compound	space group	system	theory	result	observed
GaZn2CuTe4	I-42m	-	DFT (r2SCAN)	lattice constant a 6.078 Å; lattice constant c 12.10 Å	-
Ca2PdH4	I4/mmm	Cu substituting for Pd, 1 in 5	DFT (r2SCAN)	lattice constant a 3.554 Å; lattice constant c 13.81 Å; mean distance from the doped site to its 2 nearest neighbours 1.529 Å; change in volume per atom 0.174 %	-
Sn2In7	P-31m	Sb_Sn, 1 out of 6	DFT (r2SCAN)	lattice constant a 5.731 Å; lattice constant c 8.453 Å; mean distance from the doped site to its 12 nearest neighbours 3.349 Å; change in volume per atom 0.348 %	-
SnPbS2	P1	-	DFT (PBEsol)	lattice constant a 4.106 Å; lattice constant b 7.117 Å; lattice constant c 10.87 Å	-
GaZn2Ti3	C2/m	Cd_Ga, 1 out of 6	DFT (r2SCAN)	lattice constant a 4.006 Å; lattice constant b 12.02 Å; lattice constant c 3.843 Å; mean distance from the doped site to its 12 nearest neighbours 2.841 Å; change in volume per atom 1.068 %	-
Bi3SeS3	P21/m	-	DFT (PBEsol)	lattice constant a 9.033 Å; lattice constant b 3.833 Å; lattice constant c 11.34 Å	-
Nb6TaHf	Amm2	-	DFT (r2SCAN)	lattice constant a 4.633 Å; lattice constant b 6.720 Å; lattice constant c 9.513 Å	-
anti-ReO3 Cu3N	-	Mn_Cu, 1 out of 24	DFT (r2SCAN)	lattice constant a 3.794 Å; mean distance from the doped site to its 2 nearest neighbours 1.931 Å; change in volume per atom 0.359 %	-
Fe2Y3Ge7	P2/m	-	DFT (r2SCAN)	lattice constant a 4.181 Å; lattice constant b 4.207 Å; lattice constant c 12.65 Å	-
Ni6Cu5Al	Immm	-	DFT (r2SCAN)	lattice constant a 3.581 Å; lattice constant b 6.879 Å; lattice constant c 10.70 Å; density 8.776 g/cm³; mean distance to the nearest neighbour 2.467 Å; shortest distance between two atoms 2.459 Å	-
SnCdCu2Te4	Fmm2	-	DFT (PBEsol)	lattice constant a 8.752 Å; lattice constant b 8.759 Å; lattice constant c 12.25 Å; density 6.143 g/cm³; mean distance to the nearest neighbour 2.615 Å; mean distance from Cd to its 4 nearest neighbours 2.803 Å	SnCdCu2Te4 (monoclinic): density 6.14 g/cm³
YPSe	Cm	Br_P (site 1 of 2), 1 out of 10	DFT (r2SCAN)	lattice constant a 5.524 Å; lattice constant b 17.17 Å; lattice constant c 3.913 Å; mean distance from the doped site to its 2 nearest neighbours 3.043 Å; change in volume per atom 3.204 %	-
LuY7AsP3Te4	Cm	two solute atoms near each other	DFT (r2SCAN)	lattice constant a 14.30 Å; lattice constant b 8.260 Å; lattice constant c 14.86 Å; shortest distance between the two Lu atoms 3.723 Å	-
La3Ga3Al	P-1	Gd substituting for La (next to 4 Al and 7 Ga), 1 in 12	DFT (PBEsol)	lattice constant a 4.586 Å; lattice constant b 5.929 Å; lattice constant c 13.72 Å; mean distance from the doped site to its 11 nearest neighbours 3.196 Å; change in volume per atom -1.164 %	-
Al3Ca3Si2SbO14	P321	-	hybrid DFT (HSE06)	lattice constant a 8.029 Å; lattice constant c 4.921 Å	-
Al2Pd9Ti	P4/mmm	-	DFT (r2SCAN)	lattice constant a 3.891 Å; lattice constant c 11.57 Å	-